{"formula": "C16H4F6P2Se2", "sg": "P-1", "xc": "r²SCAN+rVV10", "remark": "doubtful: the cell isn't fully relaxed", "mean electron effective mass [electron masses]": 3.51}
{"formula": "C2N4O4S3", "sg": "C2/c", "xc": "HSE06+D3(BJ)", "mean electron effective mass [electron masses]": 3.08}
{"formula": "F", "sg": "Fmmm", "case": "under 2 GPa", "xc": "r²SCAN+D3(BJ)", "mean electron effective mass [electron masses]": 1.28}
{"formula": "CdGa4O7", "sg": "C2/c", "xc": "r2SCAN meta-GGA", "mean electron effective mass [electron masses]": 0.28}
{"formula": "C4H12CuN2O4", "sg": "P2_1/c", "case": "under 0.5 GPa", "xc": "rVV10", "remark": "doubtful: two programs disagree under rVV10", "mean electron effective mass [electron masses]": 4.46}
{"formula": "Ge4Se3Te", "sg": "Pm", "case": "+1.6% uniaxial deformation along [010]", "xc": "rev-vdW-DF2", "remark": "doubtful", "mean electron effective mass [electron masses]": 0.24}
{"formula": "Rb2PbF2I4", "sg": "I4/mmm", "xc": "DFT-LDA", "mean electron effective mass [electron masses]": 0.39}
{"formula": "MgV2O5", "sg": "Cmcm", "case": "-2.4% uniaxial deformation along [001]", "xc": "GGA-PBEsol", "mean electron effective mass [electron masses]": 2.41}
{"formula": "ilmenite-type ZnSiO3", "case": "+1.2% uniaxial deformation along [0001]", "xc": "GGA-PBEsol", "mean electron effective mass [electron masses]": 0.34}
{"formula": "Pb2ZrSnO6", "sg": "P4/mmm", "xc": "TASK", "mean electron effective mass [electron masses]": 0.33}
{"formula": "C14H4Se12", "sg": "P-1", "xc": "SG4", "mean electron effective mass [electron masses]": 2.46}
{"formula": "InSH", "sg": "Pm", "case": "+1% uniaxial strain along [001]", "xc": "HSE06+D3", "mean electron effective mass [electron masses]": 0.31}